1. ZnTe, doped with 10^18 cm⁻³ Li, grown at 1000 °C with anion share 0.4: VASP (PBEsol with hybrid band edges) common logarithm of the number of holes per cubic centimeter 17.61, log10 of the solubility limit in cm⁻³ 21.08, dopant supersaturation -0.659 eV
2. HfGeSe [P4/nmm]: r2SCAN calculated density 9.70 g cm⁻³, cohesion energy 5.30 eV atom⁻¹, DOS at EF 0.113 per eV per atom [experiment: density = 9.8 g/cm³ (tetragonal, X-ray density from lattice parameters)]
3. 20 µm, 2×10¹⁵ cm⁻³ doped 3C-BN drift region: Quantum ESPRESSO (PBE) (remark: an upper limit) log₁₀ J_tun at breakdown -20 A/cm²
4. Rh2TlP2 [I4/mmm]: r2SCAN+rVV10 formation energy per atom -0.52 eV atom⁻¹
5. H–Si–Si–NH2 dimers at −0.5% strain: r2SCAN ΔSCF with a full core hole shift in 2p binding energy of the Si atom on the left 0.26 eV, ΔEB(Si 2p) of the right atom 0.62 eV
6. SrCa₂Pt [Pnma]: r2SCAN atomic volume 32.4 Å³/atom
7. CaRu3Rh3P4 [P-6m2]: r2SCAN formation energy per atom -0.87 eV atom⁻¹
8. Sc₃PbO [Pm3̄m], (110) slab: r2SCAN surface energy γ 1.00 J/m2
9. YPt₂ [P6₃/mmc]: r2SCAN formation energy per atom -1.12 eV atom⁻¹
10. CuAl2-type Zr₂Rh: PBE formation energy per atom -0.56 eV atom⁻¹
11. Si: silicon with 2 B added and 1 Si removed, structure c02dc7: our DFT code (PBEsol) energy difference ΔE with respect to the starting configuration -0.44 eV
12. RaCuN [P4₂/mmc]: r2SCAN+rVV10 calculated density 8.20 g cm⁻³, energy relative to competing phases 134 meV/atom, cohesion energy 3.79 eV atom⁻¹, DOS at EF 0.21 per eV per atom
13. CsHf₃H₄Te₂ [P4/mmm], (001) slab: r2SCAN+rVV10 surface energy γ 0.27 J/m2
14. Zr on nitride planes Al·Al·Al·Al·Al·Al·Al·Al·Al·Al·Ga·Ga·Ga on GaN at +0.5% strain, In in channel plane 4: our DFT code (LDA) (remark: planes in order from the GaN) sheet density 39.7 10¹²/cm², average potential barrier height 1.43 eV, minimum buckling height of the nitride planes 0.53 Å, 2DEG depth 7.18 Å, sub-band splitting 0.966 eV
15. Ni11Bi3As10 [P21/m]: r2SCAN atomic volume 16.1 Å³/atom
16. Cs₂Sn₂O₃ [Pmn2₁]: r2SCAN+rVV10 energy gain upon hole self-trapping 0.35 eV, separation between the STH level and the top of the valence band 1.02 eV
17. Σ11(113) grain boundary in platinum with segregated boron: our DFT code (PBE) grain boundary formation energy 0.173 J/m2, E_seg of the least bound solute -0.380 eV, grain boundary expansion 0.314 Å
18. spinel CdIn₂O₄ [Fd3̄m]: HSE06 computed direct gap Eg^dir 2.61 eV
19. CsAsO2 [Pbcm]: r2SCAN computed direct gap Eg^dir 4.26 eV
20. MgI₂ [P3̄m1], (011̄2) slab: r2SCAN+rVV10 (remark: perhaps lowered by a distortion) surface energy γ 0.17 J/m2
21. ThRuB₂ [Pnma]: PBE atomic volume 13.5 Å³/atom
22. Ba3In2O5Se [P4/mmm]: HSE06 computed bandgap energy 1.47 eV
23. BiZnO₂Cl [P4mm]: r2SCAN+D4 atomic volume 17.7 Å³/atom
24. WReGa [P4/nmm]: a learned potential, which relaxed it where DFT didn't average atomic volume at the MLIP-relaxed geometry 14.84 Å³/atom, ΔEf (MLIP-only relaxation) -0.069 eV atom⁻¹, MLIP E_hull (MLIP-relaxed structure) -9 meV/atom
25. TmCuSi [P6₃/mmc]: r2SCAN calculated density 8.13 g cm⁻³, energy relative to competing phases -56 meV/atom, DOS at EF 0.33 per eV per atom
26. SmLu₂Pd₂ [R3̄]: r2SCAN (remark: 4f moments left out) net spin moment 0.00 Bohr magnetons per atom
27. Cs2CdS2 [I4/mmm]: G₀W₀@r2SCAN lowest direct r2SCAN+G0W0 bandgap 3.94 eV, G₀W₀/r²SCAN gap difference Eg(direct) − Eg(fundamental) 0.00 eV
28. CsSiBr3 [P21/m]: r2SCAN r2SCAN high-frequency relative permittivity 3.23
29. CeNiSi [P63/mmc], (11-20) surface: RPBE non-dissociative N₂ adsorption energy with the RPBE functional -0.41 eV
30. CsCdPO4 [P63]: r2SCAN+rVV10 formation energy per atom -2.22 eV atom⁻¹
31. nordenskiöldine (CaSn(BO₃)₂): r2SCAN+rVV10 computed direct gap Eg^dir 5.12 eV
32. Cu₄Hg₂Cd₅S₉ [C2]: r2SCAN net spin moment 0.00 Bohr magnetons per atom